Formula, System, Theory, Remark, Result
atomic N on the Al(111) surface, "2.0 N atoms/nm², most stable site", r2SCAN+rVV10 on rescaled rev-vdW-DF2 geometries, the same calculation in rev-vdW-DF2 missed its lab check on pure metals, energy change on dissociating gaseous NH₃ into one N adatom and 3/2 H₂(g) (negative if energy is released) -0.27 eV
atomic H adsorbate on the Rh(110) slab, "1.6 H atoms/nm², most stable site", BEEF-vdW on rescaled rev-vdW-DF2 geometries, the same calculation in rev-vdW-DF2 missed its lab check on pure metals, "ΔE_H = E(H*) − E(*) − ½ E(H₂, gas) -0.22 eV"
AlCl₃/wz-ZnO(10-10) (clean), "coverage 0.75 per nm², intact", HSE06-D3//r2SCAN+rVV10, not checked against measurements, adsorption energy using one-half the total energy of free Al₂Cl₆ as the zero -3.18 eV
AlCl₃ adsorbed on TiN(111) with a full monolayer of NH at the next N lattice sites, "coverage 1.08 per nm², intact", rev-vdW-DF2, not checked against measurements; an idealized termination; a bond of the surface opens, adsorption energy using one-half the total energy of free Al₂Cl₆ as the zero -1.52 eV
AlCl₃ on clean amorphous Al₂O₃, "coverage 0.90 per nm², intact", HSE06-D3//r2SCAN+rVV10, "not checked against measurements; partly dissociated, with a bond stretched by over 18%; one small patch, and a learned potential made the glass; a bond of the surface opens", adsorption energy using one-half the total energy of free Al₂Cl₆ as the zero -2.90 eV
AlCl3 adsorbed on α-quartz SiO2(10-10) with 7.6 vicinal silanols per nm², "coverage 0.76 per nm², intact", rev-vdW-DF2//r2SCAN+rVV10, the same calculation in r2SCAN+rVV10 missed its lab check, adsorption energy using one-half the total energy of free Al₂Cl₆ as the zero -0.91 eV
H-covered GaN(0001) with a 2×2 N-adatom reconstruction, "reaction InCH3(g) → InCH3* (adsorption of a growth species), 1.05 nm² cell", HSE06-D3(BJ)//r2SCAN+rVV10, not checked against measurements; a bond of the slab itself opens, adsorbate binding energy E_b (negative if bound) -2.10 eV
"AlCl₃ adsorbed on Si(100)-(2×1) with one NH₂ and one H per dimer, all NH₂ on the same side of the row", "coverage 0.85 per nm², intact", HSE06-D3//r2SCAN+rVV10, not checked against measurements, adsorption energy using one-half the total energy of free Al₂Cl₆ as the zero -1.52 eV